{"formula": "trigonal AlGaNP", "sg": "P3m1, No. 156", "xc": "r2SCAN", "average volume per atom [Å^3/atom]": 15.3}
{"formula": "hexagonal In2Ca", "sg": "P6_3/mmc, No. 194", "case": "(0001)-plane biaxial strain: -2.4%", "xc": "r2SCAN", "unit-cell parameter a [angstrom]": 4.785, "lattice constant c [angstrom]": 7.906, "density ρ [g/cm^3]": 5.713, "average nearest-neighbour interatomic distance [angstrom]": 2.977, "shortest bond length from Ca to its first coordination sphere [angstrom]": 3.184, "maximum distance from Ca to its first-shell neighbors [angstrom]": 3.953, "experiment": "unstrained In2Ca (In2Ca type, P63/mmc): a = 4.895, c = 7.75 Å"}
{"formula": "hexagonal CuSrSb", "sg": "P6_3/mmc, No. 194", "xc": "revPBE", "average volume per atom [Å^3/atom]": 27.5}
{"formula": "hexagonal VRbCl3", "sg": "P6_3/mmc, No. 194", "case": "(0001)-plane biaxial strain: +2.25%", "xc": "LDA", "remark": "without LO-TO splitting", "ω_max(Γ) [cm-1]": 341}
{"formula": "rhombohedral SnPbSSe", "sg": "R3m, No. 160", "case": "(0001)-plane biaxial strain: -1.6%", "xc": "PBE", "theoretical energy gap [eV]": 0.00}
{"formula": "monoclinic Cd3PbSe2Te2", "sg": "Pm, No. 6", "xc": "PBE", "theoretical minimum direct band gap [eV]": 1.026}
{"formula": "beta-quartz GeO2", "xc": "PBEsol", "remark": "doubtful", "direction-averaged hole mass mh (harmonic mean) [m_0]": 3.528}
{"formula": "triclinic PdCuNa4F8", "sg": "P-1, No. 2", "xc": "r²SCAN+D3(BJ)-ATM", "net magnetic moment μ [μB/atom]": 0.07}
{"formula": "Li6SbBi", "sg": "R-3m", "case": "+0.5% biaxial strain in the (0001) plane", "xc": "PBE", "average volume per atom [Å^3/atom]": 18.6}
{"formula": "orthorhombic Ni5PtFe2", "sg": "Cmmm, No. 65", "xc": "EAM (force field)", "minimum optical phonon frequency ω_min at the Γ point (imaginary modes negative) [cm-1]": 103.6}
{"formula": "tetragonal Cu2CdSr2Bi2O8", "sg": "I4/mmm, No. 139", "xc": "LDA", "remark": "doubtful", "electronic DOS in a window of about ±0.4 eV centered on the Fermi energy [states/eV per atom]": 0.173}
{"formula": "monoclinic AlBiS3", "sg": "P2_1/m, No. 11", "xc": "PBEsol", "formation energy [eV per atom]": -0.73}
{"formula": "1T-SnSSe", "xc": "PBE+D3(BJ)", "average volume per atom [Å^3/atom]": 24.0}
{"formula": "cubic RuO2", "sg": "Pa-3, No. 205", "xc": "WC", "remark": "doubtful: it includes the strain energy of another functional's geometry", "formation energy [eV per atom]": -1.06, "experiment": "RuO2 (P42/mnm): formation enthalpy -72.8 kcal/mol (298 K)"}
{"formula": "layered perovskite VSr2O4", "case": "(110)-plane biaxial strain: -0.75%", "xc": "optB86b-vdW", "electronic DOS in a window of about ±0.2 eV centered on the Fermi energy [states/eV per atom]": 0.330, "degree of spin polarisation around EF [%]": 82.58, "largest local spin magnetic moment μ_spin [Bohr magnetons]": 0.748}
{"formula": "monoclinic Bi2SeTe2", "sg": "Cm, No. 8", "xc": "PBE+D3(BJ)", "average distance from the Bi site to its first coordination shell [angstrom]": 3.019}